Calculated properties

gaseous Si(tBu)F2, name: (tert-butyl)difluorosilicon
functional: B2GP-PLYP-D3(BJ)//ωB97X-D3(BJ)
remark: not checked against measurements
vertical IE: 8.34 eV
adiabatic ionisation potential (AIP): 7.27 eV
vertical first electron affinity: 0.96 eV
anion vertical detachment energy: 2.19 eV

gaseous SnMe3Cl, name: chlorotrimethyltin
functional: ωB97M-V//ωB97X-D3(BJ)
remark: not checked against measurements
vertical IE: 10.00 eV
adiabatic ionisation potential (AIP): 9.16 eV
adiabatic electron affinity (AEA): 0.16 eV
anion vertical detachment energy: 1.92 eV

gaseous AlF3(C2H4), name: (ethylene)trifluoroaluminium
functional: B2GP-PLYP-D3(BJ)//ωB97X-D3(BJ)
remark: not checked against measurements
vertical IE: 12.51 eV
adiabatic ionisation potential (AIP) for forming the cation as weakly bound fragments: 10.54 eV
adiabatic electron affinity including structural rearrangement of the anion: 1.36 eV
E(neutral) − E(anion) at the rearranged anion geometry: 2.73 eV

gaseous CrF2, name: chromium difluoride
functional: CCSD(T)//ωB97X-D3(BJ)
remark: not checked against measurements
vertical IE: 10.16 eV
adiabatic ionisation potential (AIP): 9.82 eV
vertical first electron affinity: 1.11 eV
adiabatic electron affinity (AEA): 1.58 eV
anion vertical detachment energy: 1.83 eV

gaseous Se(SH), name: (sulfanyl)selenium
functional: CCSD(T)//ωB97X-D3(BJ)
remark: not checked against measurements
vertical IE: 9.13 eV
vertical first electron affinity: 1.81 eV
adiabatic electron affinity (AEA): 1.98 eV
anion vertical detachment energy: 2.04 eV

gaseous Al(OH)3, name: trihydroxoaluminium
functional: r²SCAN-D4//ωB97X-D3(BJ)
remark: not checked against measurements
vertical IE: 10.97 eV
adiabatic ionisation potential (AIP): 10.51 eV

gaseous AlH2(OtBu), name: (tert-butoxo)dihydridoaluminium
functional: B2GP-PLYP-D3(BJ)//ωB97X-D3(BJ)
remark: not checked against measurements
vertical IE: 10.17 eV
adiabatic ionisation potential (AIP): 9.32 eV

gaseous SiCl(OH)3, name: chlorotrihydroxysilane
functional: ωB97M-V//ωB97X-D3(BJ)
remark: not checked against measurements
vertical IE: 11.77 eV
adiabatic ionisation potential (AIP): 10.98 eV

gaseous PtCp(OH), name: (cyclopentadienyl)(hydroxo)platinum
functional: B2GP-PLYP-D3(BJ)//ωB97X-D3(BJ)
remark: not checked against measurements
vertical IE: 8.15 eV
adiabatic ionisation potential (AIP): 7.38 eV
vertical first electron affinity: 0.85 eV
adiabatic electron affinity including structural rearrangement of the anion: 1.47 eV
E(neutral) − E(anion) at the rearranged anion geometry: 2.28 eV

gaseous HfCp2Br, name: bromobis(cyclopentadienyl)hafnium
functional: ωB97M-V//ωB97X-D3(BJ)
remark: not checked against measurements
vertical IE: 5.93 eV
adiabatic ionisation potential (AIP): 5.90 eV
vertical first electron affinity: 0.23 eV
adiabatic electron affinity (AEA): 0.46 eV
anion vertical detachment energy: 0.57 eV

gaseous Ir(allyl), name: (allyl)iridium
functional: ωB97M-V//ωB97X-D3(BJ)
remark: not checked against measurements
vertical IE: 6.92 eV
adiabatic ionisation potential (AIP): 6.85 eV
vertical first electron affinity: 0.60 eV
adiabatic electron affinity (AEA): 0.65 eV
anion vertical detachment energy: 0.63 eV

gaseous Ru(C6H6)(C4H6), name: (benzene)(butadiene)ruthenium
functional: PBE0-D3(BJ)//ωB97X-D3(BJ)
remark: not checked against measurements
vertical IE: 6.83 eV
adiabatic ionisation potential (AIP): 6.30 eV

gaseous InMe(PH3), name: methyl(phosphine)indium
functional: PBE0-D3(BJ)//ωB97X-D3(BJ)
remark: not checked against measurements
vertical IE: 7.01 eV
adiabatic ionisation potential (AIP): 6.69 eV

gaseous WF(OH), name: fluoro(hydroxo)tungsten
functional: CCSD(T)//ωB97X-D3(BJ)
remark: not checked against measurements; a ground state's spin is unsure
vertical IE: 7.68 eV
adiabatic ionisation potential (AIP): 7.65 eV
vertical first electron affinity: 0.69 eV
adiabatic electron affinity (AEA): 0.84 eV

gaseous [MgBr2]2, name: magnesium dibromide dimer
functional: B2GP-PLYP-D3(BJ)//ωB97X-D3(BJ)
vertical IE: 10.31 eV

gaseous InH3(NCMe), name: (acetonitrile)trihydridoindium
functional: r²SCAN-D4//ωB97X-D3(BJ)
remark: not checked against measurements
vertical IE: 9.08 eV
adiabatic ionisation potential (AIP) for forming the cation as weakly bound fragments: 8.26 eV
adiabatic electron affinity EA_ad (anion fragments into a weakly bound complex): 0.55 eV
anion VDE (anion is a weakly bound complex of fragments): 1.74 eV

gaseous GaMeI2, name: diiodo(methyl)gallium
functional: r²SCAN-D4//ωB97X-D3(BJ)
remark: this method's mean absolute error is over its lab check's limit
vertical IE: 8.96 eV

gaseous Cu(allyl), name: (allyl)copper
functional: ωB97M-V//ωB97X-D3(BJ)
remark: not checked against measurements
vertical IE: 7.77 eV
adiabatic ionisation potential (AIP): 7.25 eV
vertical first electron affinity: 0.51 eV
adiabatic electron affinity including structural rearrangement of the anion: 0.58 eV
E(neutral) − E(anion) at the rearranged anion geometry: 0.62 eV

gaseous CF3CH2CF3, name: 1,1,1,3,3,3-hexafluoropropane
functional: PBE0-D3(BJ)//ωB97X-D3(BJ)
vertical IE: 13.44 eV
adiabatic ionisation potential (AIP): 12.45 eV

gaseous ZnI, name: zinc monoiodide
functional: ωB97M-V//ωB97X-D3(BJ)
remark: not checked against measurements
vertical IE: 8.33 eV
adiabatic ionisation potential (AIP): 8.28 eV
adiabatic electron affinity (AEA): 2.33 eV

gaseous SiH2(nBu), name: butyldihydridosilicon
functional: ωB97M-V//ωB97X-D3(BJ)
remark: not checked against measurements
vertical IE: 7.74 eV
adiabatic ionisation potential (AIP): 6.52 eV
vertical first electron affinity: 0.66 eV
anion vertical detachment energy: 1.76 eV

gaseous AlH2(iBu), name: dihydrido(isobutyl)aluminium
functional: CCSD(T)//ωB97X-D3(BJ)
vertical IE: 9.78 eV
adiabatic ionisation potential (AIP): 8.72 eV

gaseous MoO2(NH2), name: amidodioxomolybdenum
functional: ωB97M-V//ωB97X-D3(BJ)
remark: not checked against measurements
vertical IE: 8.91 eV
adiabatic ionisation potential (AIP): 8.61 eV
vertical first electron affinity: 1.51 eV
adiabatic electron affinity (AEA): 1.71 eV
anion vertical detachment energy: 1.77 eV

gaseous V(SiH3)3, name: tris(silyl)vanadium
functional: ωB97M-V//ωB97X-D3(BJ)
remark: not checked against measurements
vertical IE: 7.17 eV
adiabatic ionisation potential (AIP) for forming the rearranged cation: 5.68 eV
vertical first electron affinity: 1.00 eV
adiabatic electron affinity (AEA): 2.74 eV